Simulation summary

r2SCAN gives K4IrO4 (#12) an atomic volume of 18.9 Å³ per atom.